crystal  case  method  remark  result
equilibrium [Ru(H2O)6]²⁺ + C10H12N2O8⁴⁻ ⇌ [Ru(C10H12N2O8)(H2O)]²⁻ + 5 H2O in aqueous solution  ligand, in any protonation state: ethylenediaminetetraacetate  PBE0-D3(BJ)/SMD//B3LYP-D4 with no outer waters  the same calculation in ωB97M-V/SMD missed its lab check; the method's mean absolute error on like measurements is 10.0 log units  log10 of the complex formation constant at 25 °C 56.5
coordination of the H2PO4⁻ anion to [Cd(H2PO4)(H2O)5]⁺ in water to yield neutral [Cd(H2PO4)2(H2O)4] and release one H2O  ligand, in any protonation state: phosphate  ωB97M-V/SMD//B3LYP-D4 with no outer waters  this method missed its lab check; the method's mean absolute error on like measurements is 9.3 log units  log10 of the complex formation constant at 25 °C 7.2; standard reaction free energy ΔG° at 25 °C -40.9 kJ/mol
aqueous equilibrium [Zn(C2H4NO2)2(H2O)2] + C2H4NO2⁻ ⇌ [Zn(C2H4NO2)3]⁻ + 2 H2O  ligand, in any protonation state: glycinate  PBE0-D3(BJ)/SMD//B3LYP-D4 with 12 explicit outer waters  the same calculation in ωB97M-V/SMD missed its lab check; the method's mean absolute error on like measurements is 3.3 log units  log10 of the complex formation constant at 25 °C 4.8
the aqueous equilibrium [In(C6H4O2)2(H2O)2]⁻ + C6H4O2²⁻ ⇌ [In(C6H4O2)3]³⁻ + 2 H2O  ligand, in any protonation state: catecholate  r²SCAN-D4/SMD//B3LYP-D4 with 12 explicit outer waters  the same calculation in ωB97M-V/SMD missed its lab check; the method's mean absolute error on like measurements is 2.9 log units  log10 of the complex formation constant at 25 °C 9.4
aqueous complex formation ([La(H2PO4)(H2O)8]^2+ + H2PO4^- = [La(H2PO4)2(H2O)6]^+ + 2 H2O)  ligand, in any protonation state: phosphate  ωB97M-V/SMD//B3LYP-D4 with 12 explicit outer waters  this method missed its lab check; the method's mean absolute error on like measurements is 2.5 log units  log10 of the complex formation constant at 25 °C 2.4; standard reaction free energy ΔG° at 25 °C -13.9 kJ/mol
formation of [Ce(C3H5O3)(H2O)7]²⁺ from [Ce(H2O)8]³⁺ and C3H5O3⁻ in aqueous solution with release of H2O  ligand, in any protonation state: L-lactate  r²SCAN-D4/SMD//B3LYP-D4 with 12 explicit outer waters  the same calculation in ωB97M-V/SMD missed its lab check; the method's mean absolute error on like measurements is 2.9 log units; Ce's f orbital was held fixed, which can move it by several kJ/mol  log10 of the complex formation constant at 25 °C 3.1
[NiI(H2O)5]+ + I- = [NiI2(H2O)4] + H2O (aqueous)  -  ωB97M-V/SMD//B3LYP-D4 with no outer waters  this method missed its lab check; the method's mean absolute error on like measurements is 9.3 log units  log10 of the complex formation constant at 25 °C 1.3; standard reaction free energy ΔG° at 25 °C -7.3 kJ/mol
the aqueous equilibrium [La(C2O4)(H2O)7]⁺ + C2O4²⁻ ⇌ [La(C2O4)2(H2O)4]⁻ + 3 H2O  ligand, in any protonation state: oxalate  r²SCAN-D4/SMD//B3LYP-D4 with no outer waters  the same calculation in ωB97M-V/SMD missed its lab check; the method's mean absolute error on like measurements is 10.1 log units  log10 of the complex formation constant at 25 °C 8.3